We ran DFT-PBE on Ag3Bi2 in P-3m1 (remark: doubtful) and found that its average nearest-neighbor distance is 2.944 Å, its lattice parameter a is 4.769 Å and its mean first-shell distance at the Ag site is 3.036 Å. When Si₂GeN₄ in P2₁/m (+2.4% [100]/[010] shear strain) is calculated with DFT-PBE, the average nearest-neighbor distance is 1.758 Å, the minimum first-shell coordination distance d_min of N is 1.741 Å and the longest center-to-vertex distance in the N coordination polyhedron is 1.866 Å. When PbF2 in P212121 (on the lattice of SnF2) is calculated with DFT-PBEsol, the average nearest-neighbor distance is 2.314 Å and the mean Pb-site bond distance (CN = 4) is 2.351 Å. We ran DFT-PBE on Zn₂GaNi in P4/mmm ((001) in-plane biaxial strain of +1.5%, no out-of-plane cell relaxation) and found that its average nearest-neighbor distance is 2.597 Å, its minimum first-shell coordination distance d_min of Ni is 2.536 Å and its longest center-to-vertex distance in the Ni coordination polyhedron is 2.782 Å. When NbAs in I4₁md ((100) in-plane biaxial strain of +3%, no out-of-plane cell relaxation) is calculated with DFT-PBEsol, the average nearest-neighbor distance is 2.653 Å, the minimum first-shell coordination distance d_min of Nb is 2.648 Å and the longest center-to-vertex distance in the Nb coordination polyhedron is 2.661 Å. We ran DFT-PBE on MoReS2Te2 in Imm2 (+3% biaxial strain in the (001) plane, other dimensions held) and found that its average nearest-neighbor distance is 2.521 Å, its minimum first-shell coordination distance d_min of S is 2.355 Å and its longest center-to-vertex distance in the S coordination polyhedron is 2.362 Å. We ran DFT-PBE on MoHf₃N₂ in Cc (fixed Hf₃ZrN₂ cell) and found that its average nearest-neighbor distance is 2.234 Å and its mean Mo-site bond distance (CN = 3) is 2.233 Å. We ran DFT-PBE on FePt₃ in Pm3̄m (fixed Co₃Fe cell) and found that its average nearest-neighbor distance is 2.505 Å and its mean Pt-site bond distance (CN = 12) is 2.505 Å. We ran DFT-PBE on tetragonal PdF₂ (fixed CrF₂ cell) and found that its average nearest-neighbor distance is 2.033 Å and its mean Pd-site bond distance (CN = 6) is 2.129 Å. We ran DFT-PBE on Ba2FeNbO6 in Amm2 (-1.5% biaxial strain in the (001) plane, other dimensions held) and found that its average nearest-neighbor distance is 2.149 Å, its minimum first-shell coordination distance d_min of Fe is 2.007 Å and its longest center-to-vertex distance in the Fe coordination polyhedron is 2.206 Å. When HfNiLi₂S₄ in P2/m (fixed Li₂NiTiS₄ cell) is calculated with DFT-PBEsol, the average nearest-neighbor distance is 2.356 Å and the mean Hf-site bond distance (CN = 6) is 2.495 Å. We ran DFT-PBEsol on a two-dimensional (2D) nanosheet of Sn₃HfSe₈ (isotropic in-plane strain of -1%) and found that its average nearest-neighbor distance is 2.681 Å, its height difference Δz between the highest and lowest atoms is 3.253 Å, its minimum first-shell coordination distance d_min of Sn is 2.688 Å and its longest center-to-vertex distance in the Sn coordination polyhedron is 2.747 Å.